{"formula": "GaAlAs2", "sg": "R3m", "case": "on the lattice of GaAlP2", "xc": "GGA-PBE", "remark": "doubtful: the gap is so narrow that the bands may be crossed or inverted", "calculated smallest direct gap [eV]": 0.802}